DFT results

MACE-MPA-0 (machine-learned potential) run on ordered GaP₀.₅As₀.₂₅Sb₀.₂₅ in #160, (112̄0) slab, thickness t = 6.0 Å finished: surface energy γ = 0.5 J/m^2
RPBE run on Sc₂VN₃ in #164, (101̄0) slab, thickness t = 10.5 Å (remark: doubtful: it includes the strain energy of another functional's geometry) finished: surface energy γ = 2.3 J/m^2